the Hf–Ir pair (neutral atoms, isolated) (lowest-energy electronic solution found, classical scattering integral over the repulsive part of the pair potential, energy as E$_{CM}$) was studied in scalar-relativistic Hartree-Fock (remark: not checked against measurements), where its momentum-transfer cross section (at 100 eV) equals 5.08 Å², its momentum-transfer cross section (at 300 eV) equals 3.48 Å², its momentum-transfer cross section (at 1000 eV) equals 2.13 Å² and its momentum-transfer cross section (at 3000 eV) equals 1.27 Å².